First-principles data

Formula  System  Method  Remark  Mean Z* of Ca [e]  Mean Z* of Zr [e]  Mean Z* of O [e]
P42/nmc-phase ZrO2 whose cation sites are 3.12% Ca and whose O sites are 1.56% vacant, the vacancies compensating the dopant  clamped to the polar phase's (111) plane at -3% biaxial strain, in its own lowest orientation, one quasi-random Zr31CaO63 cell  r²SCAN+rVV10  the tetragonal cell is distorted, and is tetragonal only on average  2.56  5.26  -2.63